Computed values

Crystal & Space group & System & Theory & Superconducting temperature by anisotropic Eliashberg theory in r2SCAN, with any correction for spin-orbit coupling [K] \\
\hline
InNb6N3 & P63/mmc & spin-orbit: if heavy & anisotropic Eliashberg theory in r2SCAN & 10.4 \\
orthorhombic VSi2 & F222, No. 22 & spin-orbit: if heavy & anisotropic Eliashberg theory in r2SCAN & 0.0 \\
rhombohedral LiAl3 & R-3m, No. 166 & spin-orbit: if heavy & anisotropic Eliashberg theory in r2SCAN & 2.0 \\
orthorhombic NbGe2 & Fddd, No. 70 & spin-orbit: if heavy & anisotropic Eliashberg theory in r2SCAN & 1.2 \\
trigonal Sc2TiC3 & P-3m1, No. 164 & spin-orbit: if heavy & anisotropic Eliashberg theory in r2SCAN & 4.7 \\
monoclinic ZnAl6Si2 & C2/m, No. 12 & spin-orbit: if heavy & anisotropic Eliashberg theory in r2SCAN & 6.2 \\
hexagonal V3AlC2 & P63/mmc, No. 194 & - & anisotropic Eliashberg theory in r2SCAN & 0.0 \\
tetragonal Zr3Zn & P4/nmm, No. 129 & spin-orbit: if heavy & anisotropic Eliashberg theory in r2SCAN & 4.6 \\
trigonal Sr2Ni2Cu & P-3m1, No. 164 & spin-orbit: if heavy & anisotropic Eliashberg theory in r2SCAN & 0.0 \\
LiBa3Zn2Si3 & P-62m & spin-orbit: if heavy & anisotropic Eliashberg theory in r2SCAN & 0.1 \\
hexagonal V4CP3 & P63/mmc, No. 194 & spin-orbit: if heavy & anisotropic Eliashberg theory in r2SCAN & 0.0 \\
Sc2Si3 & Fdd2 & - & anisotropic Eliashberg theory in r2SCAN & 0.2 \\